DFT results

PBEsol+DMFT run on rhombohedral Co3AsO8 in R-3m, #166, at p = 5 GPa finished: highest long-lived on-site d-electron moment in the paramagnetic (PM) phase = 0.641 μB, highest instantaneous on-site magnetic moment of the d electrons = 1.424 μB, mass enhancement m*/m = 2.180
DFT-HSE06 run on tetragonal ordered GaAs0.2Sb0.8 in I-4, #82 finished: calculated Eg (direct) = 0.797 eV [observed: GaAs0.2Sb0.8 (alloy, F-43m): band gap 0.68 eV (polycrystal, 300 K, optical)]
DFT-r2SCAN run on trigonal Hf2TaSe3Te3 in P3m1, #156 finished: density of states N(E) averaged over approximately EF ± 0.2 eV = 0.397 states/eV per atom
DFT-HSE06 run on orthorhombic FeRh6Pd in Pmm2, #25 (remark: not the ground state) finished: magnetization M = 1.43 μB/atom